First-principles data

| compound | system | method | remark | Ga 2p core-level shift (CLS) from the mean Ga binding energy in the pristine film [eV] |
|---|---|---|---|---|
| low-density amorphous InGaZnO4 (5.24 g/cm³) | Ga atom (neighbours O at 1.81, 1.84, 1.87 and 1.90 Å; nearest metal Zn at 2.80 Å), pristine, quenched model 1 | r2SCAN ΔSCF | not checked against measurements; a learned potential made the glass | 0.44 |